{"formula": "a-InGaZnO4 (cooling rate 3 K/ps)", "case": "Ga atom (neighbours O at 1.84, 1.87 and 1.89 Å; H at 1.52 Å; nearest metal Zn at 2.97 Å; 1.52 Å from the defect) at an O vacancy holding one H (charge -1; as H on metal; the missing O was bonded to 1 In, 1 Ga and 2 Zn; nearest metals Ga at 1.2 Å, Ga at 1.7 Å, Ga at 2.8 Å, Zn at 3.0 Å and In at 3.3 Å)", "xc": "r²SCAN", "remark": "not checked against measurements; a learned potential made the glass; it may ionize in a larger cell; metals trap two of the electrons, and in HSE06 such forms are almost never as stable as charge +1; without the cell's charged background, about 0.2 eV higher per unit of positive charge; with the core hole its sign may differ", "initial-state chemical shift of the Ga 1s binding energy from its mean in the defect-free film [eV]": 0.22, "initial-state ΔBE(Ga 1s) vs. the same atom without the defect [eV]": 0.05}